At the LAK on r²SCAN geometries level, an O atom (bonded to 2 In, 1 Ga and 1 Zn at 1.91 to 2.30 Å) in low-density a-InGaZnO4 model with ρ = 5.53 g·cm⁻³ (defect-free, quenched sample 5) (remark: such values missed their lab check; a learned potential made the glass) shows a ¹⁷O QCC (C_Q) of 2.47 MHz.
At the r²SCAN level, a Zn atom (bonded to 4 O; 1.92 Å from the defect) at an O vacancy (charge +2; the missing O was bonded to 1 In and 3 Zn; nearest metals Zn at 1.9 Å, Zn at 2.1 Å, In at 2.2 Å, Zn at 2.5 Å and Zn at 3.6 Å) in a-In–Ga–Zn–O with cation ratio In:Ga:Zn = 1:1:4 (remark: such values missed their lab check; a learned potential made the glass) shows a C_Q (e²qQ/h) of ⁶⁷Zn of 24.1 MHz and an electric-field-gradient (EFG) asymmetry η of 0.74.
According to ωB97M-V//ωB97X-D3(BJ), the gas-phase dissociation SnCl3(OiPr)⁻ → SnCl2(OiPr)⁻ + Cl (remark: not checked against measurements) has a ΔE of dissociation at 0 K of 1.98 eV.
At the transition-state theory on rev-vdW-DF2//r²SCAN+rVV10 level, the reaction [C5H7O2]* + HfCp2Cl2 → Cl* + [C5H7O2]Hf(C5H5)2Cl* (HfCp2Cl2 = dichlorobis(cyclopentadienyl)hafnium) at a full inhibitor layer of acetylacetone (enol) (bound by Hacac + OH* → C5H7O2* + H2O; 3.3 per nm²) on amorphous HfO2 with 6.7 OH per nm² (1.19 nm² cell, gas at 10 Pa) (remark: not checked against measurements; from a constrained structure, not a true saddle; one patch of a glass that a learned potential made; with estimated vibrations) shows an activation energy of the reaction from the adsorbed state, from the local Arrhenius slope at 250 °C of 2.20 eV, a log10 k_fwd (k_fwd in s⁻¹, adsorbed reactant) at 250 °C of -7.7, a common logarithm of the rate coefficient for the reverse process (per second) at 250 °C of -1.6 and a log10 of the site-normalised forward rate (s⁻¹) at 250 °C, reverse step neglected of -16.4.
At the ωB97M-V//ωB97X-D3(BJ) level, the process GaCl2(AsH3)(g) + e⁻ → GaCl(AsH3)(g) + Cl⁺(g) + 2e⁻ (remark: not checked against measurements) shows a reaction threshold energy from thermochemistry at 0 K of 15.18 eV.
According to r²SCAN, Na2In (space group C222_1) (r2SCAN structure, axes a < c < b) (remark: its Fermi surface is small, so slight doping could change this greatly) has a ballistic conductance per unit area across the (001) plane of 0.0260 ×10¹⁵ S/m², a ballistic conductance per unit area across the (100) plane of 0.0252 ×10¹⁵ S/m², a ballistic conductance per unit area across the (010) plane of 0.0203 ×10¹⁵ S/m², a ballistic conductance per unit area across the (110) plane of 0.0238 ×10¹⁵ S/m², a ballistic conductance per unit area across the (101) plane of 0.0258 ×10¹⁵ S/m² and a ballistic conductance per unit area across the (011) plane of 0.0254 ×10¹⁵ S/m².
According to one-shot HSE06 on r²SCAN+rVV10 orbitals and geometries, the 6-cation-layer unsupported (112) slab of anatase TiO2 (space group I41/amd) (at +2% biaxial strain, bare) (remark: not checked against measurements; one-shot gaps come out too wide in this compound; the k-mesh can miss a band edge) has a bulk-referenced electron affinity (average of the two surfaces) of 4.78 eV.
According to rev-vdW-DF2, Ru in place of one N atom 4.3 Å below the TiN(100) surface (remark: this method missed its lab check on pure metals) has a substitution energy (Ru taken from solid Ru, N returned to gaseous NH3 minus 3/2 H2) of 7.59 eV.
According to HISS, V_O + 2 F near the a-Al2O3/a-InGaZn4O7 interface (2.2 Å into the amorphous InGaZn4O7 from interface 1) (remark: one site in one model; a lower structure may be missing; not checked against measurements) has a −ΔE for the capture of 2 free F atoms, EF at the VBM of a-InGaZn4O7 of 4.54 eV and an EB (positive = exothermic binding) from 2 atomic F, midgap EF in a-InGaZn4O7 of 7.94 eV.
At the scalar-relativistic ωB97M-V level, an isolated N⁰–Zr⁰ atom pair (lowest electronic state found, head-on collision, by centre-of-mass energy) (remark: not checked against measurements) shows a minimum internuclear distance at a collision energy of 1000 eV of 0.4157 Å and a minimum internuclear distance at a collision energy of 3000 eV of 0.2682 Å.
At the rev-vdW-DF2//r²SCAN+rVV10 level, the reaction AlH2* + F* + SiH4(g) → AlH3* + SiH3F(g) at a top Al atom (originally bonded to 5 F) on amorphous AlF3 (1.39 nm² cell) (remark: not checked against measurements; a state may be metastable; one site of one small amorphous model) shows a ligand uptake energy (negative = exothermic) of 1.04 eV.
According to r²SCAN, a Zn atom (bonded to 4 O; 3.48 Å from the defect) at interstitial H (charge -1; as H on metal; nearest metals Ga at 1.7 Å, In at 1.9 Å, Zn at 2.7 Å, In at 3.1 Å and Zn at 3.2 Å) in a-In–Ga–Zn–O with cation ratio In:Ga:Zn = 1:1:2 (remark: not checked against measurements; a learned potential made the glass; usually not the lowest form at this charge; without the cell's charged background, about 0.2 eV higher per unit of positive charge; with the core hole its sign may differ) has an initial-state Zn 1s core-level binding energy shift relative to the Zn average in the defect-free film of 0.58 eV and a ΔEB(Zn 1s, initial state) with respect to the same site in the defect-free cell of -0.04 eV.
At the harmonic transition-state theory on r²SCAN+rVV10//rev-vdW-DF2 level, the reaction MoI4* + SiCl3* → MoI3* + SiCl3I* on Si-terminated Mo3Si(110) (remark: the same calculation in rev-vdW-DF2 missed its lab check on barriers) shows a lg(kf/s⁻¹) at 200 °C, site-normalised, unit coverages of 5.9, a lg(kf/s⁻¹) at 300 °C, site-normalised, unit coverages of 7.1 and a lg(kf/s⁻¹) at 400 °C, site-normalised, unit coverages of 7.9.
According to r²SCAN+rVV10, SiPh(OMe)3 adsorbed on dried amorphous SiO2, with strained, exposed Si and 1.4 free OH per nm² (coverage 0.69 per nm², intact) (remark: one small patch, and a learned potential made the glass; the surface is metastable, as it has a lower form; at best metastable, as a reacted form is lower in r2SCAN+rVV10) has a net Bader charge of the adsorbate of 0.05 e and a ΔE_vac on adsorption of -1.04 eV.
At the r²SCAN level, As on N's site in BN (space group F-43m) (remark: the spin is unsure) shows a number of unpaired electrons in the +1 charge state of 1, a number of unpaired electrons in the 0 charge state of 0.0 and a local magnetic moment on the As atom in charge state +1, within its PAW sphere of 0.23 μB.
At the ωB97M-V/SMD//B3LYP-D4 level, the first transition state in the aqueous cleavage of the P-O bond of PO(OH)2-OPO(OH)2 (a cluster model of phosphosilicate glass) by HF2⁻ (3 further explicit waters, etchant at 1 mol/L, associative path; at this point: P-F forms and H transfer) shows a P–O(leaving group) Wiberg bond index of 0.63, an IAO charge on the central P atom of 2.24 e, an intrinsic atomic orbital (IAO) charge of the departing oxygen of -0.95 e and a WBI(P–F, forming) of 0.24.
At the ωB97M(2) with measured sublimation enthalpies level, the net process consuming one RuF5(g) and 5/2 SiH(CH3)3(g) and releasing 5/2 SiF(CH3)3(g) and 5/2 HF(g) per atom of solid Ru deposited (remark: the same calculation in ωB97M-V missed its lab check) shows a reaction enthalpy ΔH at T = 298 K of -9.15 eV.
At the PBEsol on HSE06 geometries level, H in an interstitial position complexed with C incorporated on the O sublattice (H_{i}–C_{O}) in monoclinic zirconium dioxide (charge 0, spin 1/2, on the O site with 3 Zr at a mean 2.09 Å, about C1 symmetry, nucleus: O with 4 Zr at 2.17 to 2.31 Å, 2.91 Å from the atom with the most spin) (remark: this charge is never the stable one; the sign means little, as η is near 1) shows a ¹⁷O nuclear quadrupole coupling e²Qq/h of -0.79 MHz.
At the CCSD(T)//ωB97X-D3(BJ) level, the gas-phase electron-impact dissociative ionization e + SiH2(OSiH3) → SiH(OSiH3)⁺ + H + 2e (remark: not checked against measurements) shows a reaction threshold energy from thermochemistry at 0 K of 10.83 eV.
At the r²SCAN ΔSCF on HSE06 geometries level, a Si atom (bonded to 1 H at 1.49 Å and 3 Si at 2.32 to 2.33 Å; bonded to the added H; 5.4 Å into the Si from the interface) at a Si vacancy with added 2 H (charge +1; spin moment 1 μB; 3.8 Å into the Si from the interface) in a stack of Si3N4-on-silicon system with (001) substrate orientation (remark: atoms' shifts narrowly missed their lab check; one small model of the interface; the mean of any spin-split line; the frozen core made Si's shifts 12% too large in test molecules) shows a binding-energy shift of the Si 2p photoemission line from its mean position in the defect-free Si interior of 0.08 eV.
At the scalar-relativistic PBE0 level, an isolated K⁰–Re⁰ atom pair (lowest electronic state found, head-on collision, by centre-of-mass energy) (remark: not checked against measurements; lacks spin-orbit coupling, which matters here) shows a minimum internuclear distance at a collision energy of 1 eV of 2.311 Å, a minimum internuclear distance at a collision energy of 3 eV of 2.001 Å, a minimum internuclear distance at a collision energy of 10 eV of 1.641 Å, a minimum internuclear distance at a collision energy of 30 eV of 1.372 Å and a minimum internuclear distance at a collision energy of 100 eV of 1.080 Å.
According to r²SCAN on HSE06 geometries, a substitutional Fe atom (Fe_{Si}) in diamond cubic silicon (space group Fd-3m) (charge -1, spin 5/2, about Td symmetry, nucleus: Si with 4 Si at 2.35 to 2.36 Å, 5.94 Å from the atom with the most spin, mean of 12 alike) has a N↑ − N↓ in the atom's Voronoi cell of 0.021 electrons.
At the harmonic transition-state theory on rev-vdW-DF2 level, the reaction Al(CH3CH(CH3)O)(CH3)2* → Al(CH3CH(CH3)O)(CH3)* + CH3* on Al-terminated γ-TiAl(110) (remark: this method missed its lab check on barriers) shows a lg(k_fwd/s⁻¹) at 200 °C of 12.5, a lg(k_fwd/s⁻¹) at 300 °C of 12.5, a lg(k_fwd/s⁻¹) at 400 °C of 12.6, a log10 of the reverse reaction rate per site in s⁻¹ at unit coverages and 300 °C of 11.4 and a log10 of the reactive uptake coefficient per gas-surface collision at T = 300 °C of 0.0.
At the detailed balance with unit sticking on rev-vdW-DF2 level, MoO2I adsorbed on Si-terminated tetragonal MoSi2(112) (remark: this method missed its lab check on binding energies; the surface itself rearranges) shows a log10 k_des(200 °C) in s⁻¹ of -33.8, a log10 k_des(300 °C) in s⁻¹ of -24.6 and a log10 k_des(400 °C) in s⁻¹ of -18.2.